1. (010) Sr2LuBiO6 surface (P21/c), 5.9 Å film: DFT-HSE06 mean distance to the nearest neighbour 2.103 Å, distance between the film's outermost nuclei 5.024 Å, shortest distance between two atoms 1.994 Å